First-principles data

Q: What does DFT (PBEsol) give for VRuNi (space group P-6m2, No. 187)?
A: The mean atomic volume is 12.2 A^3/atom.

Q: What does hybrid DFT (HSE06) give for LaGaSi2 (space group P-3m1, No. 164) (lattice fixed to that of LaAlSi2)?
A: The lowest optical phonon frequency at Γ (imaginary shown as negative) is 62.52 cm-1.

Task: estimate the PET-OMat-S (machine-learned potential) result for hexagonal Pd2Ge (space group P-62m, No. 189) (-3% biaxial strain parallel to (0001)) (remark: without LO-TO splitting).
Answer: top zone-centre optical mode 239 cm-1

Q: What does PET-MAD-S 1.6 (machine-learned potential) give for NbMo5 (space group P4/mmm, No. 123)?
A: The mean atomic volume is 16.1 A^3/atom.

Task: estimate the DFT (r2SCAN) result for TlPF4 (space group C2, No. 5).
Answer: effective mass of electrons 1.26 m_0

Task: estimate the rVV10 result for Sn2TiSe4Te2 (space group C2/m).
Answer: mean atomic volume 28.8 A^3/atom

Q: What does r²SCAN+rVV10 give for Sc3BiSeTe5 (space group Cm, No. 8) (+1% biaxial strain parallel to (100)) (remark: without LO-TO splitting)?
A: The top zone-centre optical mode is 254 cm-1.

Task: estimate the DFT (PBEsol) result for K2AuCuS2 (space group C2/m, No. 12) (lattice fixed to that of K2AuCuSe2) (remark: without LO-TO splitting).
Answer: top zone-centre optical mode 391 cm-1

Q: What does CHGNet 0.3.0 (machine-learned potential) give for Ta2Co3Cu (space group R-3m, No. 166) (strained +2.25% in shear between [0001] and [1-100]) (remark: without LO-TO splitting)?
A: The top zone-centre optical mode is 289 cm-1.

Q: What does DFT (PBEsol) give for Ni2RhAl (space group P4/mmm, No. 123) (lattice fixed to that of Pt2RhAl)?
A: The density of states N(E) averaged over approximately E_F ± 0.2 eV is 1.216 states/eV per atom, the average band velocity magnitude at E_F is 2.498 10⁵ m/s, the electron spin polarization in an energy window around E_F is -26.23 % and the largest single-site spin moment (m_max) is 0.431 Bohr magnetons.

Q: What does r²SCAN+D4 give for Cs2LiAg3F6 (space group C2, No. 5) (lattice fixed to that of Cs2Na3LiF6)?
A: The average electronic part of the relative permittivity is 2.929 and the isotropically averaged refractive index n(λ → ∞) is 1.711.

Task: estimate the DFT (PBEsol) result for Ba3SrGa4Si4 (space group P-6m2, No. 187).
Answer: mean atomic volume 25.2 A^3/atom

Q: What does vdW-DF-C09 give for AuSbSn (space group P4/nmm)?
A: The mean atomic volume is 24.7 A^3/atom.

Task: estimate the DFT (r2SCAN) result for Ti2Ni2Cu2InAl (space group P-4m2, No. 115) (lattice fixed to that of Ti2Pt2Cu2InAl).
Answer: electron-phonon resistivity at 300 K 53.5 μΩ-cm

Task: estimate the DFT (PBEsol) result for TlIn4IBr4 (space group Imm2, No. 44).
Answer: mass per unit volume 5.197 g/cm^3, mean NN distance 3.250 angstrom, a 4.649 angstrom, cell parameter along the b axis 6.590 angstrom, c 23.16 angstrom and average distance d_avg from I to the 6 nearest atoms 3.363 angstrom

Q: What does DFT (PBEsol) give for Mn2Co3In (space group Cmmm, No. 65)?
A: The formation energy per atom is 0.09 eV atom⁻¹.

Q: What does TM give for CsBC (space group P6_3/mmc, No. 194)?
A: The spectral reflectance at 589 nm is 31.66 %, the k (589 nm) is 1.269 and the k (193 nm) is 0.803.

Task: estimate the MACE-MPA-0 (machine-learned potential) result for TaVPt2Al2 (space group P-4m2, No. 115).
Answer: single-crystal elastic constant C44 34.59 GPa, Poisson's ratio (Hill) 0.395, longitudinal sound speed in the polycrystalline material 4.267 km/s, transverse wave speed c_T in a polycrystalline solid 1.776 km/s and Debye temperature from elastic constants 229.0 K

Task: estimate the PET-OMat-S (machine-learned potential) result for RhCu (space group P4mm).
Answer: single-crystal elastic constant C44 108.7 GPa, Poisson's ratio (Hill) 0.313, longitudinal sound speed in the polycrystalline material 5.207 km/s, transverse wave speed c_T in a polycrystalline solid 2.716 km/s and Debye temperature from elastic constants 383.8 K

Task: estimate the DFT (PBEsol) result for Mg4Al3GaAs4O4 (space group P1, No. 1) (remark: doubtful).
Answer: ε(0) 13.5

Q: What does B3PW91 give for Zr2N2Se (space group P-3m1)?
A: The computed bandgap energy is 1.55 eV.

Q: What does DFT (r2SCAN) give for Al6P5As (space group P-4m2, No. 115)?
A: The formation energy per atom is -0.72 eV atom⁻¹.

Q: What does N12-SX give for Sr2IrH5 (space group I4mm, No. 107)?
A: The mean atomic volume is 13.9 A^3/atom.

Q: What does PBEsol+SOC give for BaAl2S4 (space group I422, No. 97) (remark: doubtful)?
A: The hole conductivity effective mass (directional harmonic mean) is 0.823 m_0.

Q: What does hybrid DFT (HSE06) give for Cs2KIrH6 (space group Fm-3m)?
A: The mean atomic volume is 17.4 A^3/atom.

Q: What does PET-MAD-S 1.6 (machine-learned potential) give for MgCdHgTe3 (space group Imm2)?
A: The mean atomic volume is 34.8 A^3/atom.

Q: What does DFT (r2SCAN) give for ordered GaAs0.25Sb0.75 (space group I-42m, No. 121)?
A: The formation energy per atom is -0.29 eV atom⁻¹.

Q: What does hybrid DFT (HSE06) give for ordered Mg0.4Cd0.6S (space group Imm2, No. 44)?
A: The computed bandgap energy is 2.75 eV.

Task: estimate the DFT (r2SCAN) result for YScCu (space group I4mm) (on the lattice of YScAg).
Answer: mean NN distance 2.912 angstrom and mean bond length between the Cu site and its 12 nearest neighbours 3.126 angstrom

Task: estimate the PET-OMat-S (machine-learned potential) result for RbMgSbI6 (space group P312).
Answer: single-crystal elastic constant C44 3.49 GPa, Poisson's ratio (Hill) 0.308, longitudinal sound speed in the polycrystalline material 1.943 km/s, transverse wave speed c_T in a polycrystalline solid 1.023 km/s and Debye temperature from elastic constants 93.76 K

Task: estimate the DFT (r2SCAN) result for OsInO4 (space group P2_1/c, No. 14).
Answer: total magnetic moment per atom 0.40 μB per atom

Task: estimate the DFT (r2SCAN) result for K2NaLuF6 (space group I4/m, No. 87) (lattice fixed to that of Rb2NaLuF6).
Answer: lowest optical phonon frequency at Γ (imaginary shown as negative) -50.60 cm-1, average electronic part of the relative permittivity 1.959, isotropically averaged refractive index n(λ → ∞) 1.400 and optical anisotropy Δn (n_e − n_o) 0.004